Computed values

When cubic MgZrF6 is calculated with HSE06, the computed minimum direct energy gap is 9.15 eV.
We ran r2SCAN on La8AuTa7O32 [No. 1] and found that its bulk modulus K is 141 GPa.
We ran r2SCAN+rVV10 on Cs3Sr2Ta3O10 [I4/mmm] and found that its crystallographic density Dx is 4.90 g/cm^3, its formation energy with respect to competing phases is 3 meV/atom, its cohesive energy per atom is 6.24 eV atom⁻¹ and its density of states at the Fermi level is 0.15 per eV per atom.
When Ta7Nb12N20 [P-6m2] is calculated with PBEsol, the crystallographic density Dx is 10.68 g/cm^3, the formation energy with respect to competing phases is 47 meV/atom and the density of states at the Fermi level is 0.18 per eV per atom.
When TiO2 [No. 87] is calculated with PBEsol, the computed minimum direct energy gap is 2.42 eV. In the lab, TiO2 (anatase, I41/amd) shows a smallest direct gap of 3.5 eV.
We ran r2SCAN on ScCuGe [P-62m] and found that its mean E_vac for a set of vacancies is 1.69 eV.
We ran r2SCAN on FePd8 [I4/mmm] and found that its G-modulus is 65 GPa and its elastic modulus (E) is 175 GPa.
When GaBO3 [No. 15] is calculated with r2SCAN, the bulk modulus K is 56 GPa.